With r2SCAN+rVV10, we obtain for Cu(111) + 1.5 Br/nm² (adsorbed on the bare surface) (0.66 nm² cell) (remark: from a provisional projection) an ICOHP averaged over the bonds from added Br in a face-centred cubic (fcc) hollow to its 3 Cu neighbours of -1.17 eV and a mean Br–Cu bond index ICOBI at the fcc adsorption site (added Br coordinated by 3 Cu) of 0.17.